{"compound": "short-circuited Ru(0001)/Hf0.5Zr0.5O2(111)/Ru(0001) capacitor with a polar Pca2_1 film", "system": "6 cation planes thick, ordered alloy, hcp Ru strained to fit the film, abrupt single-domain model, polarization counted from cubic fluorite, polarized from bottom to top, with one added O atom just under cation plane 2 from the bottom (by its place in the cubic fluorite), one per 45 Å², neutral cell", "method": "PBEsol with a finer k-mesh on r²SCAN+rVV10 geometries", "remark": "not checked against measurements; the defect is spread over several sites", "formation energy of the added O (relative to O2 at 0 K, uncorrected) [eV]": -1.80}